First-principles data

Crystal & Space group & Functional & Interband imaginary permittivity ε″ at 0.5 eV & Interband imaginary permittivity ε″ at 0.75 eV & Interband imaginary permittivity ε″ at 1 eV & Interband imaginary permittivity ε″ at 1.25 eV & Interband imaginary permittivity ε″ at 1.5 eV & Interband imaginary permittivity ε″ at 2 eV \\
\hline
Ta5Nb4Pt & P4/mmm & r2SCAN & 121 & 64 & 42 & 37 & 23 & 18 \\